Calculated properties

With r2SCAN on r2SCAN+rVV10 geometries, we obtain for a C atom (in a molecule with no bond to the surface; bonded to H and 2 N; C-N 1.32 to 1.36 Å) of intact adsorbed 1,2,4-triazole on amorphous SiO2 surface with Si-CH3 species at an areal density of 4.1 nm⁻² (adsorbate coverage of 0.69 per nm²) (remark: one small patch, and a learned potential made the glass) a Bader charge of C (ground state) of 1.07 e, a Bader charge of C (with the core hole, counting its charge) of -0.21 e and an adsorbate's gain of Bader electrons with the core hole (which overstates the charge transfer) of 0.10.

With HSE06 ΔSCF on r2SCAN geometries, we obtain for a Ga atom (neighbours O at 1.79, 1.85, 1.86 and 1.88 Å; nearest metal Ga at 2.99 Å; 2.33 Å from the defect) at interstitial H (charge +1; as a hydroxyl; nearest metals Ga at 2.3 Å, Zn at 2.6 Å, Zn at 2.7 Å, Ga at 2.9 Å and In at 3.1 Å) in low-density non-crystalline InGaZnO4 (mass density 5.53 g/cm³) (remark: not checked against measurements; a learned potential made the glass; without the cell's charged background, about 0.2 eV higher per unit of positive charge) a core-level Ga 2p binding-energy shift (relative to its element's mean in the defect-free film) of 0.64 eV.